Simulation summary

Calculations on GaN (wurtzite), In content 33.3% of cation sites ((0001) growth plane, +3% biaxial strain, disorder represented by a single quasi-random Ga32In16N48 supercell) with r2SCAN+rVV10 (remark: not checked against measurements) yield a longitudinal acoustic velocity along c (open circuit) of 6.79 km/s. Calculations on the Ge–Sb pair (neutral atoms, isolated) (lowest-energy state found, zero impact parameter, as a function of c.m. collision energy) with scalar-relativistic ωB97M-V (remark: not checked against measurements) yield an apsis of the collision at 1000 eV of 0.652 angstrom and an apsis of the collision at 3000 eV of 0.4645 angstrom. Calculations on a complex of an interstitial hydrogen atom and nitrogen replacing oxygen (H_i–N_O) in ferroelectric orthorhombic HfO2 (charge -2, at a 4-fold site of O, C1 symmetry, local vibrational mode: the 3rd highest of 3) with RPBE at r2SCAN's lattice yield a harm. freq. of 1053 cm⁻¹. With ωB97M-V//ωB97X-D3(BJ), we obtain for gas-phase fragmentation of the SiOI⁻ anion to SiI⁻ and atomic oxygen (remark: not checked against measurements) a dissociation energy at 0 K of 7.62 eV. With r2SCAN, we obtain for a Zn atom (neighbours O at 1.91, 1.95, 1.97 and 2.06 Å; H at 1.76 Å; nearest metal Ga at 3.08 Å; 1.76 Å from the defect) at interstitial H (charge 0; as H on metal; nearest metals Zn at 1.7 Å, Zn at 1.8 Å, Ga at 3.1 Å, Ga at 3.2 Å and Zn at 3.7 Å) in amorphous phase of In-Ga-Zn-O with 1:1:4 cation stoichiometry (remark: a learned potential made the glass; the structure isn't a minimum in HSE06; the isotropic part lacks core polarization; this form is never the stable one in HSE06) an isotropic part of the ⁶⁷Zn hyperfine interaction of -61.4 MHz, a ⁶⁷Zn hyperfine tensor eigenvalue closest to zero of -50.3 MHz, an intermediate-magnitude ⁶⁷Zn A-tensor principal component of -52.2 MHz and a ⁶⁷Zn hyperfine coupling A_zz (largest-magnitude principal value) of -81.8 MHz. With HSE06, we obtain for Cu on Zr's site in monoclinic ZrO2 (P21/c) (charge +2, spin 3/2, about C1 symmetry, nucleus: O with 3 Zr at 2.08 to 2.18 Å and 1 O at 2.28 Å, 4.97 Å from the atom with the most spin) (remark: a lower, rearranged state exists; the ground state is unsure) a N_p↑ − N_p↓ in the atom's PAW sphere of 0.216 electrons. With r2SCAN-D4//ωB97X-D3(BJ), we obtain for the gas-phase dissociative electron attachment e⁻ + SeH(SiMe3) → SeH⁻ + SiMe3 (remark: not checked against measurements) a thermochemical threshold at 0 K of 1.30 eV. Calculations on the gas-phase reaction GeMe3(NiPr2) → GeHMe3 + iPrN=CMe2 with transition-state theory on ωB97M-V//PBE0-D3(BJ) (remark: not checked against measurements) yield a lg(k∞/s⁻¹) at T = 200 °C of -19.7, a lg(k∞/s⁻¹) at T = 300 °C of -13.9 and a lg(k∞/s⁻¹) at T = 400 °C of -9.9.